First-principles data

When GdCuO₂ (P6₃/mmc) is calculated with HSE06, the highest spin moment of any atom is 6.837 μB.
We ran HSE06 on V9O17 (P-1) (-0.75% biaxial strain in the (001) plane) (remark: doubtful: the cells may differ in a second way, such as a distortion that only some of them made, so their differences needn't come from the stated change) and found that its highest spin moment of any atom is 1.367 μB.
We ran optPBE-vdW on Ru₂Ir₉Co (P4/mmm) (-0.5% biaxial strain parallel to (100)) (remark: doubtful) and found that its highest spin moment of any atom is 0.443 μB.
We ran LDA on Li₂ReBr₆ (P3̄1m) (remark: not the ground state) and found that its highest spin moment of any atom is 1.809 μB, its arithmetic mean of the Voigt and Reuss shear moduli is 11.60 GPa, its polycrystalline Young's modulus (Hill) is 29.50 GPa, its elastic tensor component C11 is 51.13 GPa, its elastic tensor component C12 is 13.94 GPa and its elastic tensor component C13 is 8.57 GPa.
When Mg₆MnO₈ (Fm3̄m) (uniaxial strain ε = +0.5% along [001]) is calculated with PBEsol, the highest spin moment of any atom is 2.750 μB, the E_MAE (easy axis > 0) is 0.000 meV/atom, the magnetocrystalline anisotropy constant K (K > 0 for an easy axis) is 0.001 MJ/m³, the strain energy per atom is 0.128 meV/atom and the uniaxial tensile stress (negative in compression) is 1.145 GPa.
We ran AM05 on Cr₃GaTiSe₈ (R3m) (↑↑↓) and found that its highest spin moment of any atom is 2.757 μB and its energy relative to the ferromagnetically initialized state is 39.74 meV per Cr atom.
When CsOsBr₆ (R3̄m) (under an applied pressure of 4 GPa) is calculated with N12-SX, the highest spin moment of any atom is 2.122 μB.
When ScCoC (P4₂/mmc) (FM spin arrangement) is calculated with WC (remark: doubtful), the highest spin moment of any atom is 0.288 μB.
When Mn₂GeBr₆ (P3̄1c) is calculated with HSE06, the highest spin moment of any atom is 4.562 μB.
When CsOsF₆ (R3̄m) is calculated with r2SCAN+SOC, the highest spin moment of any atom is 2.218 μB and the maximum magnitude of the site-projected orbital moment is 0.105 μB.
When BaNiS2O8 (R-3) is calculated with r2SCAN, the highest spin moment of any atom is 1.739 μB and the median ħω of optical transitions is 12.47 eV.
We ran LDA on Na₂LiFeH₆ (P3̄m1) (↑↑↓) and found that its highest spin moment of any atom is 0.994 μB.